DFT results

NbOS, sheet, -1.2% in-plane biaxial strain
functional: PBE
density of states within about 0.2 eV of the Fermi level: 1.194 states/eV per atom
energy relative to the unstrained cell: 5.372 meV/atom
mean in-plane stress, positive in tension: -2.515 N/m

CsCd4As3 (space group P4/mmm, no. 123)
functional: PBE
remark: without LO-TO splitting
highest zone-center phonon frequency: 175 cm⁻¹